First-principles data

crystal  symmetry  system  theory  median group velocity vg of the heat carriers in the most thermally resistive direction [km s⁻¹]  median τ of heat-carrying phonons along the direction of lowest κ [ps]
BaSrTa2O7  Immm  T = 600 K  r2SCAN meta-GGA  2.0  11